First-principles data

## antipolar orthorhombic (Pbca) Hf0.5Zr0.5O2 with Ge on 6.25% of the cation sites, clamped to the polar phase's (001) plane at -3% biaxial strain, in its own lowest orientation, one quasi-random Hf15Zr15Ge2O64 cell
r2SCAN results
remark: not checked against measurements
min(apc, bpc, cpc): 4.878 Å
intermediate-length cell edge in the pseudocubic setting: 5.143 Å
pseudocubic long-axis length: 5.251 Å

## antipolar orthorhombic (Pbca) HfO2 with Al on 6.25% of the cation sites and compensating vacancies on 1.56% of the O sites, clamped to the polar phase's (111) plane at -1% biaxial strain, in its own lowest orientation, one quasi-random Hf30Al2O63 cell
PBEsol results
remark: not checked against measurements
min(apc, bpc, cpc): 4.961 Å
intermediate-length cell edge in the pseudocubic setting: 5.005 Å
pseudocubic long-axis length: 5.175 Å

## monoclinic (P21/c) Hf0.5Zr0.5O2 with Ce on 6.25% of the cation sites, clamped to the polar phase's (001) plane at 0% biaxial strain, in its own lowest orientation, one quasi-random Hf15Zr15Ce2O64 cell
r2SCAN results
remark: not checked against measurements
min(apc, bpc, cpc): 5.078 Å
intermediate-length cell edge in the pseudocubic setting: 5.286 Å
pseudocubic long-axis length: 5.317 Å

## HfO2 in the monoclinic P21/c phase with cation-site fractions of 6.25% Y and 6.25% Gd and a compensating O-site vacancy fraction of 3.12%, σ = 0, single SQS configuration, Hf28Y2Gd2O62
PBEsol results
remark: not checked against measurements
min(apc, bpc, cpc): 5.148 Å
intermediate-length cell edge in the pseudocubic setting: 5.199 Å
pseudocubic long-axis length: 5.304 Å

## polar orthorhombic ZrO2 (space group 29) with cation-site Y at 6.25% and compensating O vacancies on 1.56% of the O sublattice, +1% biaxial strain relative to the polar phase's (001) plane, lowest-energy orientation for this phase, one Zr30Y2O63 SQS cell
r2SCAN+rVV10 results
remark: not checked against measurements
min(apc, bpc, cpc): 5.052 Å
intermediate-length cell edge in the pseudocubic setting: 5.127 Å
pseudocubic long-axis length: 5.333 Å

## polar orthorhombic Hf0.5Zr0.5O2 (space group 29) with cation-site Ga at 6.25% and compensating O vacancies on 1.56% of the O sublattice, +3% biaxial strain relative to the polar phase's (001) plane, lowest-energy orientation for this phase, one Hf15Zr15Ga2O63 SQS cell
LDA results
remark: not checked against measurements
min(apc, bpc, cpc): 4.888 Å
intermediate-length cell edge in the pseudocubic setting: 5.135 Å
pseudocubic long-axis length: 5.341 Å

## polar orthorhombic ZrO2 (space group 29) with cation-site Mg at 3.12% and compensating O vacancies on 1.56% of the O sublattice, +1% biaxial strain relative to the polar phase's (111) plane, lowest-energy orientation for this phase, one Zr31MgO63 SQS cell
LDA results
remark: not checked against measurements
min(apc, bpc, cpc): 5.039 Å
intermediate-length cell edge in the pseudocubic setting: 5.053 Å
pseudocubic long-axis length: 5.227 Å

## Hf0.5Zr0.5O2 with the monoclinic P21/c structure, Sr acceptors on 3.12% of the cation sublattice, O-site vacancies (1.56%) providing charge compensation, -1% biaxial strain relative to the polar phase's (001) plane, lowest-energy orientation for this phase, one Zr16Hf15SrO63 SQS cell
r2SCAN+rVV10 results
remark: not checked against measurements
min(apc, bpc, cpc): 4.996 Å
intermediate-length cell edge in the pseudocubic setting: 5.209 Å
pseudocubic long-axis length: 5.317 Å

## tetragonal (P42/nmc) ZrO2 with Mg on 3.12% of the cation sites and W on 3.12% of the cation sites, stress-free, one quasi-random Zr30MgWO64 cell
PBEsol results
remark: not checked against measurements
min(apc, bpc, cpc): 5.068 Å
intermediate-length cell edge in the pseudocubic setting: 5.070 Å
pseudocubic long-axis length: 5.201 Å

## tetragonal (P42/nmc) Hf0.5Zr0.5O2 with Sr on 6.25% of the cation sites and compensating vacancies on 3.12% of the O sites, clamped to the polar phase's (111) plane at +2% biaxial strain, in its own lowest orientation, one quasi-random Hf15Zr15Sr2O62 cell
PBEsol results
remark: not checked against measurements; the tetragonal cell is distorted, and is tetragonal only on average
min(apc, bpc, cpc): 5.109 Å
intermediate-length cell edge in the pseudocubic setting: 5.174 Å
pseudocubic long-axis length: 5.178 Å

## antipolar orthorhombic (Pbca) Hf0.5Zr0.5O2 with Mg on 3.12% of the cation sites and compensating vacancies on 1.56% of the O sites, clamped to the polar phase's (001) plane at 0% biaxial strain, in its own lowest orientation, one quasi-random Zr16Hf15MgO63 cell
r2SCAN+rVV10 results
remark: not checked against measurements
min(apc, bpc, cpc): 5.038 Å
intermediate-length cell edge in the pseudocubic setting: 5.066 Å
pseudocubic long-axis length: 5.241 Å

## antipolar orthorhombic (Pbca) Hf0.5Zr0.5O2 with Gd on 6.25% of the cation sites and compensating vacancies on 1.56% of the O sites, clamped to the polar phase's (111) plane at +3% biaxial strain, in its own lowest orientation, one quasi-random Hf15Zr15Gd2O63 cell
r2SCAN results
remark: not checked against measurements
min(apc, bpc, cpc): 5.143 Å
intermediate-length cell edge in the pseudocubic setting: 5.146 Å
pseudocubic long-axis length: 5.323 Å

## polar orthorhombic HfO2 (space group 29) with cation-site Ba at 3.12% and compensating O vacancies on 1.56% of the O sublattice, -1% biaxial strain relative to the polar phase's (001) plane, lowest-energy orientation for this phase, one Hf31BaO63 SQS cell
LDA results
remark: not checked against measurements
min(apc, bpc, cpc): 4.929 Å
intermediate-length cell edge in the pseudocubic setting: 5.058 Å
pseudocubic long-axis length: 5.150 Å

## monoclinic (P21/c) ZrO2 with Y on 6.25% of the cation sites and compensating vacancies on 1.56% of the O sites, stress-free, one quasi-random Zr30Y2O63 cell
HSE06 results
remark: not checked against measurements
min(apc, bpc, cpc): 5.181 Å
intermediate-length cell edge in the pseudocubic setting: 5.205 Å
pseudocubic long-axis length: 5.342 Å

## Mg-doped tetragonal (P42/nmc) HfO2 with Mg on 6.25% of cation sites and compensating vacancies on 3.12% of O sites, +2% biaxial strain relative to the polar phase's (001) plane, lowest-energy orientation for this phase, one Hf30Mg2O62 SQS cell
LDA results
remark: not checked against measurements; the tetragonal cell is distorted, and is tetragonal only on average
min(apc, bpc, cpc): 4.959 Å
intermediate-length cell edge in the pseudocubic setting: 5.082 Å
pseudocubic long-axis length: 5.259 Å

## tetragonal (P42/nmc) Hf0.5Zr0.5O2 with La on 3.12% of the cation sites, Al on 3.12% of the cation sites and compensating vacancies on 1.56% of the O sites, stress-free, one quasi-random Hf15Zr15LaAlO63 cell
HSE06 results
remark: not checked against measurements; the tetragonal cell is distorted, and is tetragonal only on average
min(apc, bpc, cpc): 5.092 Å
intermediate-length cell edge in the pseudocubic setting: 5.114 Å
pseudocubic long-axis length: 5.132 Å